Simulation summary

Calculations on Sb2Se2S [#166] (orbitals: S Sb Se) with r2SCAN+D4 yield a share of Se p at the bottom of a free layer's empty states of 11 %. With DFT-r2SCAN, we obtain for monoclinic terbium orthoniobate (remark: 4f moments left out) a net moment of 0.00 μB per atom. With DFT-HSE06, we obtain for CaW2O6 [#62] a density of 7.26 g/cm³ and an energy above competing phases of 107 meV/atom. Calculations on Ba4Ga2O7 [#14] with DFT-HSE06 yield a calculated least direct gap of 5.07 eV and a calculated band gap with spin-orbit coupling of 5.04 eV. With DFT-r2SCAN, we obtain for TaCoB [#189] a bulk modulus of 286 GPa. Calculations on Li4Ba3As4 [#71] with r2SCAN+rVV10 yield a net moment of 0.00 μB per atom. Calculations on Sc4NiRh3 [#123] with DFT-r2SCAN yield a volume of 16.3 Å³ per atom. With r2SCAN+rVV10, we obtain for Sc3GeS2(103) surface [#71] a surface energy of 0.89 J/m². Calculations on germanium-II with DFT-r2SCAN yield a density of 6.46 g/cm³, a cohesive energy of 3.52 eV/atom and a states at Fermi level of 0.356 per eV per atom. In the lab, Ge (Fd-3m) shows a cohesive energy of 3.9 eV per atom (approximate value). In the lab, Ge (diamond cubic, Fd-3m) shows a density of 5.36 g/cm³. With learned potential, on a structure that it relaxed and DFT didn't, we obtain for BST 50/50(100) surface [#107] an adsorption energy of F by a learned potential, on a structure that it relaxed and DFT didn't of 0.477 eV. With DFT-r2SCAN, we obtain for NbNiAl [#38] a calculated band gap of 0.00 eV. With DFT-r2SCAN, we obtain for ScAlN2 [#26] a density of 3.42 g/cm³, an energy above competing phases of 197 meV/atom and a cohesive energy of 6.01 eV/atom. Calculations on UCu5Al7 [#44] with DFT-r2SCAN yield a mean energy of a set of vacancies of 1.15 eV. With DFT-r2SCAN, we obtain for GdPt2Sn [#194] (remark: the magnetic order is undecided) a net moment of 1.80 μB per atom. With DFT-HSE06, we obtain for Y2VO5 [#62] a largest atomic moment of 0.71 μB, a magnetisation of 0.00 T and a lead of parallel spins over the best other order of -7 meV per magnetic atom. Calculations on Zr3Sb [#223] with r2SCAN+rVV10 yield an energy of formation of -0.50 eV per atom.